Computed values

Compound & Space group & Theory & Remark & net magnetization [μ_B/atom] \\
\hline
PbPdF8 & P-1 & r2SCAN+rVV10 & - & 0.00 \\
Hf1 Hg1 & P4/mmm, No. 123 & r²SCAN & - & 0.32 \\
C1 In1 Th3 & Pm-3m, No. 221 & PBEsol & - & 0.00 \\
Y2ScRuC4 & Immm & r²SCAN & - & 0.02 \\
P1 Pt5 Zn1 & P4/mmm, No. 123 & r²SCAN & - & 0.00 \\
In8 Rh1 Y2 & P4/mmm, No. 123 & r²SCAN & - & 0.00 \\
orthorhombic ZnSiN2 & Pna21 & r²SCAN & - & 0.00 \\
CaHf4As5 & I4/m & r²SCAN & - & 0.00 \\
H4 La1 Ni2 & P6/mmm, No. 191 & r²SCAN & the magnetic order is undecided & 0.13 \\
Hf1 S3 Sn1 & Cmc2$_{1}$, No. 36 & r2SCAN+rVV10 & - & 0.00 \\
Pd1 S1 Se1 & P2$_{1}$2$_{1}$2$_{1}$, No. 19 & r²SCAN & - & 0.00 \\
C1 K1 N1 O5 & Pm, No. 6 & r²SCAN & - & 0.00 \\
Sn2P2S6 & R-3 & HSE06+D3 & - & 0.00 \\
Be1 Ge1 Os1 & I4mm, No. 107 & r²SCAN & - & 0.00 \\
Hf1 Pd4 Pt2 Ti1 & I4/mmm, No. 139 & r²SCAN & - & 0.00 \\
FeVO$_{4}$-IV & - & r2SCAN+U & - & 0.00 \\
I3 P12 Y1 & Cmc2$_{1}$, No. 36 & r2SCAN+rVV10 & - & 0.00 \\
Cl1 I1 La2 O6 & P2$_{1}$/c, No. 14 & r²SCAN & - & 0.00 \\
ScMo2C3 & P63/mmc & r²SCAN & - & 0.00 \\
LiSc2Cd4Al & P4/mmm & PBEsol & - & 0.00 \\
Al1 I3 Li2 Te1 & Cm, No. 8 & r2SCAN+rVV10 & - & 0.00 \\
Cd4 Cs1 P3 & P4/mmm, No. 123 & r²SCAN & - & 0.00 \\
O10 Pb2 Rb1 Ta3 & Amm2, No. 38 & r²SCAN & - & 0.00 \\
P1 Sc1 & P-6m2, No. 187 & r²SCAN & - & 0.00 \\
TiTc3 & Fm-3m & r²SCAN & - & 0.00 \\
Cr1 Hg1 O4 & Pmn2$_{1}$, No. 31 & r2SCAN+rVV10 & - & 0.00 \\
Bi2 Te3 & P-3m1, No. 164 & r2SCAN+D4 & - & 0.00 \\
Al2 Si1 Sr1 & Cmcm, No. 63 & r2SCAN+rVV10 & - & 0.00 \\
Li1 Sn1 & I4$_{1}$/amd, No. 141 & r2SCAN+rVV10 & - & 0.00 \\
Mg1 Pt2 Sc1 & P4/mmm, No. 123 & r²SCAN & - & 0.00 \\
UCo & I213 & r²SCAN & - & 0.00 \\
Sb1 Tl2 & Pnma, No. 62 & r²SCAN & - & 0.00 \\